With LAK on r2SCAN geometries, we obtain for a Ga atom (bonded to 5 O; 3.52 Å from the defect) at an O vacancy (charge 0; the missing O was bonded to 1 In, 2 Ga and 1 Zn; nearest metals Ga at 1.5 Å, Zn at 1.8 Å, In at 2.3 Å, Ga at 2.8 Å and Zn at 3.1 Å) in amorphous In-Ga-Zn oxide (In:Ga:Zn = 1:4:1) (remark: such values missed their lab check; a learned potential made the glass) a ⁷¹Ga C_Q of 12.0 MHz.

With r2SCAN meta-GGA, we obtain for a Ga atom (bonded to 5 O and 1 H; to 5 O without the defect; 1.95 Å from the defect) at interstitial H (charge -1; as H on metal; nearest metals Ga at 1.6 Å, Ga at 2.0 Å, Ga at 2.9 Å, Ga at 3.0 Å and In at 3.1 Å) in a-InGaO (In:Ga = 1:2) (remark: such values missed their lab check; a learned potential made the glass; usually not the lowest form at this charge) a ⁷¹Ga C_Q of -17.9 MHz and a quadrupole asymmetry parameter η of 0.20.

With r2SCAN meta-GGA, we obtain for a Ga atom (bonded to 4 O; 3.95 Å from the defect) at an O vacancy (charge +2; the missing O was bonded to 2 In and 2 Ga; nearest metals In at 2.1 Å, Ga at 2.2 Å, In at 2.2 Å, Ga at 2.5 Å and Ga at 3.7 Å) in a-InGaO (In:Ga = 2:1) (remark: such values missed their lab check; a learned potential made the glass) a ⁷¹Ga C_Q of 23.4 MHz and a quadrupole asymmetry parameter η of 0.55.

Calculations on a Ga atom (bonded to 4 O at 1.83 to 1.90 Å) in amorphous Ga2O3 (a-Ga2O3) (pristine structure from quench run 8) with HSE06 on r2SCAN geometries (remark: such values missed their lab check; a learned potential made the glass) yield a ⁷¹Ga C_Q of 12.9 MHz.

Calculations on a Ga atom (bonded to 4 O; to 5 O without the defect; 3.69 Å from the defect) at an O vacancy with one H 3.9 Å away (charge -1; as H on metal; the missing O was bonded to 2 Ga and 2 Zn; the metals nearest to the vacant site are Ga at 1.4 Å, Ga at 1.7 Å, Ga at 2.1 Å, Ga at 3.0 Å and Ga at 3.6 Å) in amorphous Ga-Zn oxide (Ga:Zn = 5:1) with r2SCAN meta-GGA (remark: such values missed their lab check; a learned potential made the glass; metals trap two of the electrons) yield a ⁷¹Ga C_Q of -18.4 MHz and a quadrupole asymmetry parameter η of 0.74.

With LAK on r2SCAN geometries, we obtain for a Ga atom (neighbours O at 1.83, 1.83, 1.86 and 1.95 Å; nearest metal Ga at 2.75 Å; 3.12 Å from the defect) at an O vacancy (charge +2; the missing O was bonded to 3 Ga; nearest metals Ga at 2.2 Å, Ga at 2.6 Å, Ga at 2.9 Å, Ga at 3.1 Å and Ga at 3.1 Å) in amorphous In-Ga oxide (In:Ga = 1:5) (remark: such values missed their lab check; a learned potential made the glass) a ⁷¹Ga C_Q of 19.6 MHz and a quadrupole asymmetry parameter η of 0.34.

With HSE06 on r2SCAN geometries, we obtain for a Ga atom (bonded to 4 O; 3.43 Å from the defect) (the higher in coupling of 2 such) at interstitial H (charge -1; as a hydroxyl; nearest metals Ga at 2.3 Å, Zn at 2.6 Å, Zn at 2.7 Å, Ga at 2.7 Å and Ga at 3.4 Å) in a-GaZnO (Ga:Zn = 1:5) (remark: such values missed their lab check; a learned potential made the glass; metals trap two of the electrons, and in HSE06 such forms are almost never as stable as charge +1) a ⁷¹Ga C_Q of 12.2 MHz.

With LAK on r2SCAN geometries, we obtain for a Ga atom (bonded to 4 O; 3.92 Å from the defect) at an O vacancy holding two H (charge 0; as two H on metals; the missing O was bonded to 2 In and 2 Ga; nearest metals Ga at 2.2 Å, Ga at 2.2 Å, In at 2.3 Å, In at 2.8 Å and In at 3.4 Å) in amorphous In-Ga oxide (In:Ga = 1:1) (remark: such values missed their lab check; a learned potential made the glass) a ⁷¹Ga C_Q of 23.4 MHz.

With r2SCAN meta-GGA, we obtain for a Ga atom (bonded to 6 O; to 5 O without the defect; 2.40 Å from the defect) at interstitial H (charge +1; as a hydroxyl; nearest metals Ga at 2.4 Å, Zn at 2.4 Å, Zn at 2.7 Å, In at 3.0 Å and In at 3.2 Å) in In-Ga-Zn oxide (amorphous, 3:1:1 metal atomic ratio) (remark: such values missed their lab check; a learned potential made the glass) a ⁷¹Ga C_Q of -7.6 MHz and a quadrupole asymmetry parameter η of 0.82.

With r2SCAN meta-GGA, we obtain for a Ga atom (bonded to 4 O; 3.03 Å from the defect) at an O vacancy holding one H (charge -1; as H on metal; the missing O was bonded to 1 Ga and 3 Zn; nearest metals Ga at 1.7 Å, Zn at 1.9 Å, Zn at 2.1 Å, Zn at 2.3 Å and Ga at 3.5 Å) in a-GaZnO (Ga:Zn = 1:2) (remark: such values missed their lab check; a learned potential made the glass; metals trap two of the electrons, and in HSE06 such forms are almost never as stable as charge +1) a ⁷¹Ga C_Q of -17.4 MHz and a quadrupole asymmetry parameter η of 0.63.

With r2SCAN meta-GGA, we obtain for a Ga atom (bonded to 4 O; 2.34 Å from the defect) at interstitial H (charge +1; as a hydroxyl; nearest metals Ga at 2.3 Å, In at 2.5 Å, Zn at 2.5 Å, In at 2.8 Å and In at 3.4 Å) in amorphous InGaZnO4 (remark: such values missed their lab check; a learned potential made the glass; includes a lasting rearrangement of the glass) a ⁷¹Ga C_Q of 14.0 MHz and a quadrupole asymmetry parameter η of 0.52.

Calculations on a Ga atom (bonded to 4 O; 3.17 Å from the defect) at interstitial H (charge -1; as a hydroxyl; nearest metals In at 2.7 Å, In at 2.9 Å, Ga at 3.1 Å, Ga at 3.2 Å and In at 3.2 Å) in In-Ga-Zn oxide (amorphous, 1:2:1 metal atomic ratio) with HSE06 on r2SCAN geometries (remark: such values missed their lab check; a learned potential made the glass; metals trap two of the electrons, and in HSE06 such forms are almost never as stable as charge +1; includes a lasting rearrangement of the glass) yield a ⁷¹Ga C_Q of 9.6 MHz.

With r2SCAN meta-GGA, we obtain for a Ga atom (neighbours O at 1.85, 1.86 and 1.87 Å; H at 1.62 Å; nearest metal Ga at 3.05 Å; 1.62 Å from the defect) at an O vacancy holding one H (charge +1; as H on metal; the missing O was bonded to 2 In and 2 Ga; nearest metals Ga at 1.9 Å, Ga at 2.2 Å, In at 2.4 Å, In at 2.4 Å and Zn at 3.5 Å) in In-Ga-Zn oxide (amorphous, 2:3:1 metal atomic ratio) (remark: such values missed their lab check; a learned potential made the glass) a ⁷¹Ga C_Q of 8.4 MHz and a quadrupole asymmetry parameter η of 0.41.

Calculations on a Ga atom (bonded to 4 O; 3.38 Å from the defect) at an O vacancy (charge +2; the missing O was bonded to 1 Ga and 2 Zn; nearest metals Zn at 2.5 Å, Zn at 2.5 Å, Ga at 2.8 Å, Ga at 3.1 Å and Ga at 3.4 Å) in a-GaZnO (Ga:Zn = 1:1) with LAK on r2SCAN geometries (remark: such values missed their lab check; a learned potential made the glass; includes a lasting rearrangement of the glass) yield a ⁷¹Ga C_Q of 12.7 MHz.

Calculations on a Ga atom (bonded to 5 O; 3.42 Å from the defect) at an O vacancy holding two H (charge 0; as two H on metals; the missing O was bonded to 2 Ga and 2 Zn; nearest metals Ga at 2.2 Å, Ga at 2.4 Å, Zn at 2.5 Å, Zn at 2.6 Å and Ga at 3.6 Å) in a-GaZnO (Ga:Zn = 2:1) with HSE06 on r2SCAN geometries (remark: such values missed their lab check; a learned potential made the glass) yield a ⁷¹Ga C_Q of -14.9 MHz.

With LAK on r2SCAN geometries, we obtain for a Ga atom (bonded to 4 O; 3.59 Å from the defect) (the higher in coupling of 2 such) at an O vacancy holding two H (charge 0; as two H on metals; the missing O was bonded to 1 In, 1 Ga and 2 Zn; nearest metals In at 2.1 Å, Zn at 2.1 Å, Zn at 2.1 Å, Ga at 2.5 Å and Zn at 3.4 Å) in amorphous In-Ga-Zn oxide (In:Ga:Zn = 1:1:2) (remark: such values missed their lab check; a learned potential made the glass) a ⁷¹Ga C_Q of 11.9 MHz.